According to DFT (r2SCAN), sulfur trapped by the nitrogen vacancy in tungsten mononitride in Pm-3m (S coordination: 4 W + 8 N) (remark: not checked against measurements; the lowest interstitial has a host atom off its site, which may take a high barrier to reach; in the undisturbed crystal it would dissolve less, bind to vacancies more strongly and perhaps move faster) has a binding energy of interstitial S to the vacancy (positive if they attract, without zero-point energy) of 3.32 eV and a binding energy of interstitial S to the vacancy (positive if they attract, with zero-point energy) of 3.32 eV.

According to r2SCAN+rVV10 on rescaled r2SCAN geometries, S trapped at a vacancy of Mo in MoSi2 in I4/mmm (S next to 5 Si) (remark: not checked against measurements) has a binding energy of interstitial S to the vacancy (positive if they attract, without zero-point energy) of 4.85 eV and a binding energy of interstitial S to the vacancy (positive if they attract, with zero-point energy from r2SCAN) of 4.88 eV.